Calculated properties

When CdMnO3 in R-3 is calculated with r²SCAN+rVV10, the E_f is -1.81 eV atom⁻¹.
We ran r²SCAN+U on orthorhombic NeCoF3 in Cmmm, #65 and found that its net magnetization is 0.00 μ_B/atom.
We ran hybrid DFT (HSE06) on triclinic Cs5AuSn4 in P-1, #2 and found that its computed minimum direct energy gap is 1.52 eV.
When tetragonal Cs2InNbSe4 in I-42m, #121 is calculated with r²SCAN+rVV10, the E_f is -1.10 eV atom⁻¹.
We ran r²SCAN+U on BeCrF6 in R-3 and found that its largest local moment is 1.65 Bohr magnetons, its saturation magnetisation μ_0M_s is 0.29 T and its lowest energy among non-FM spin configurations, referenced to FM is 3 meV per magnetic atom.
When monoclinic NaMnAsO4 in Pc, #7 (element: Na) is calculated with r²SCAN+U, the computed band gap after complete Na removal is 1.56 eV.
We ran hybrid DFT (HSE06) on Au3ScCl6 in C2/m and found that its computed minimum direct energy gap is 3.02 eV.
When monoclinic ThCmO2(BO3) in Cm, #8 is calculated with DFT (r2SCAN), the density ρ is 8.93 g/cm3, the formation energy with respect to competing phases is 124 meV/atom and the cohesive energy is 7.21 eV atom⁻¹.
We ran r²SCAN+rVV10 on tetragonal RbFe2Cl2F5 in P4/mbm, #127 and found that its largest local moment is 3.93 Bohr magnetons, its saturation magnetisation μ_0M_s is 0.00 T and its lowest energy among non-FM spin configurations, referenced to FM is -178 meV per magnetic atom.
We ran DFT (r2SCAN) on tetragonal SrPd2P2 in I4/mmm, #139 and found that its density ρ is 6.82 g/cm3, its cohesive energy is 4.26 eV atom⁻¹ and its DOS at the Fermi level is 0.36 per eV per atom.
We ran DFT (r2SCAN) on rhombohedral Li2Sr3Ni7 in R-3m, #166 (spin polarisation off) and found that its computed energy band gap is 0.00 eV.
We ran r²SCAN+rVV10 on tetragonal ordered Ba0.5Sr0.5Au2O2 in I-4m2, #119 and found that its atomic volume is 17.9 Å^3/atom.